Computed values

Ru(0001), with a full layer of H in fcc hollows, surface Ru atom (bonded to 3 H and 9 Ru, and to Si of the adsorbate; 0.3 Å above the adsorbate-free surface's top heavy atom; one of 2 alike) beside reacted SiH2(NEt2)2 (turned into C8H23N2Si (with H from the slab, on Ru)), coverage 0.63 per nm²; r2SCAN ΔSCF on r2SCAN+rVV10 geometries (remark: its lab check passed, but had no case like this; other products may be lower); Ru 3d5/2 binding energy (referenced to the Fermi level, calibrated to one measured line) 279.99 eV; ruthenium 3d5/2 core-electron binding energy shift (ΔCEBE) from the same level in the substrate 0.00 eV; initial-state contribution to the Ru 3d5/2 core-level shift relative to the substrate peak -0.10 eV; final-state relaxation term in BE(Ru 3d5/2) − BE(substrate Ru 3d5/2) 0.10 eV